Calculated properties

indium gallium sulfide InGaS3 (R32) | DFT-PBEsol | formation energy from the elements: -0.6 eV/atom
Sb2SSeTe (R3m), isolated sheet, 1 monolayer | PBE+D3 | cleavage energy E_cl: 0.5 J m-2
ditantalum silicide (I4/mcm) | DFT-PBE | unit-cell parameter a: 6.195 Å | unit-cell edge length c: 5.087 Å | theoretical density: 13.27 g/cm3 | average nearest-neighbour interatomic distance: 2.611 Å | shortest interatomic distance d_min: 2.544 Å [experiment: a = 6.157, c = 5.04 Å (CuAl2 type), density 13.54 g/cm³ (tetragonal, theoretical density)]
Si2CGe (R3m), B on the Si site (BSi) (3-fold site), 1 of 14 replaced | DFT-PBE | D(E) averaged from about 0.4 eV below to about 0.4 eV above E_F: 0.210 states/eV per atom
SiC (P63/mmc), (10-10) surface, 5.0 Å film | DFT-PBEsol | electron affinity χ: 5.8 eV [experiment: SiC (phase not stated): electron affinity 4 eV]
BaCaGa4P4 (P-3m1) | PET-MAD-S 1.6 (machine-learned potential) | compression modulus: 62 GPa
GeSi2N4 (Pm) | DFT-PBE | average volume per atom: 11 Å^3/atom
lead dibromide (R-3m) | PET-MAD-S 1.6 (machine-learned potential) (remark: doubtful: it includes the strain energy of another functional's geometry) | formation energy from the elements: -1.2 eV/atom [experiment: PbBr2 (Pnma): formation enthalpy -278 kJ/mol (298 K)]
ordered Ta0.5Nb0.5C (P4/mmm) | PET-OMAD-S (machine-learned potential) | VRH shear modulus G: 142.2 GPa | Hill Young's modulus E_H: 366.7 GPa | excess enthalpy over a mechanical mixture of Fm-3m TaC and Fm-3m NbC: -4.204 meV per atom
In2AlSb3 (I-4m2), (100) surface, 4.5 Å film | DFT-PBEsol | IP: 4.9 eV
TaW2Si6 (C2/m) | PET-OMat-S (machine-learned potential) (remark: without LO-TO splitting) | top zone-centre optical mode: 407 cm-1
ordered Sn0.5Si0.5O2(010) slab (Cmmm), 6.4 Å slab | DFT-PBEsol | calculated electronic band gap: 1.6 eV
TiNbAl4 intermetallic (Amm2) | DFT-PBE | D(E) averaged from about 0.2 eV below to about 0.2 eV above E_F: 0.635 states/eV per atom
magnesium gallium aluminum oxide Mg3GaAlO6 (R3m) | DFT-HSE06 | calculated maximum bandgap in the neighbourhood of the Fermi energy: 4.518 eV | calculated energy gap between occupied and unoccupied states: 4.518 eV
ordered Bi2Te0.5Se0.5 (P-3m1), Br on the Te site (BrTe), 25% Br-doped | DFT-PBEsol (remark: doubtful) | D(E) averaged from about 0.4 eV below to about 0.4 eV above E_F: 0.416 states/eV per atom
tin lead selenide Sn3PbSe4 (Pm-3m) | PBE0 (remark: doubtful: the run may have ended in a false, metastable or unconverged electronic or spin state) | calculated electronic band gap: 0.0 eV